With PET-OMAD-S (machine-learned potential), we obtain for MgAg2SiSe4 (I-42m) a min. optical phonon freq. at Γ (imag. as negative) of 41.94 cm^-1.
With LDA, we obtain for FeCoScGe₂ (I-4m2) ((001)-plane biaxial strain: -0.75%) a min. optical phonon freq. at Γ (imag. as negative) of 147.2 cm^-1.
With PBEsol, we obtain for NiLaO₄ (P-1) a min. optical phonon freq. at Γ (imag. as negative) of 99.64 cm^-1.
Calculations on CuMoZr₂ (Fm-3m) with PBEsol yield a min. optical phonon freq. at Γ (imag. as negative) of 151.1 cm^-1, an electron-phonon coupling constant λ of 0.397 and a conduction-electron mean free path at room temperature of 5.536 nm.
With PET-MAD-S 1.6 (machine-learned potential), we obtain for Zr₂HfSc (Cmmm) a min. optical phonon freq. at Γ (imag. as negative) of 68.77 cm^-1.
Calculations on SnHf₂ (Cmmm) ((100) biaxial strain, ε_∥ = +2%, ε_⊥ = 0) with PET-OMat-S (machine-learned potential) yield a min. optical phonon freq. at Γ (imag. as negative) of 77.68 cm^-1.
With SevenNet-l3i5 (machine-learned potential), we obtain for Ga₂AlPAs₂ (I-4m2) a min. optical phonon freq. at Γ (imag. as negative) of 85.61 cm^-1.
Calculations on MoHfS₃Te (P3m1) (at 4 GPa) with r²SCAN+D3(BJ) yield a min. optical phonon freq. at Γ (imag. as negative) of 32.30 cm^-1.
With PBEsol, we obtain for Sn₂Cr (P6₂22) (remark: not the ground state) a min. optical phonon freq. at Γ (imag. as negative) of 43.55 cm^-1.
With MACE-MPA-0 (machine-learned potential), we obtain for Sc₂EuO₄I (P4/mmm) a min. optical phonon freq. at Γ (imag. as negative) of -51.82 cm^-1.
Calculations on KClF₆ (R-3) (+2.25% uniaxial strain parallel to [11-20]) with r²SCAN+D3(BJ) yield a min. optical phonon freq. at Γ (imag. as negative) of 67.33 cm^-1, a mean clamped-ion dielectric constant of 2.494 and a directionally averaged long-wavelength refractive index of 1.579.
Calculations on MgZn3Sn4As8 (P1) with PET-OMat-S (machine-learned potential) yield a min. optical phonon freq. at Γ (imag. as negative) of 43.87 cm^-1.
Calculations on YTaAs (I4/mmm) with PET-OMAD-S (machine-learned potential) yield a min. optical phonon freq. at Γ (imag. as negative) of 111.7 cm^-1.
With PET-OMat-S (machine-learned potential), we obtain for Ga₄NP₂As (Pmm2) a min. optical phonon freq. at Γ (imag. as negative) of 71.50 cm^-1.
Calculations on kotulskite (PdTe) (P63/mmc) (-0.5% biaxial strain in the (0001) plane) with HSE06 yield a min. optical phonon freq. at Γ (imag. as negative) of 81.44 cm^-1.
With HSE06, we obtain for YVN2 (R-3m) a min. optical phonon freq. at Γ (imag. as negative) of 127.0 cm^-1.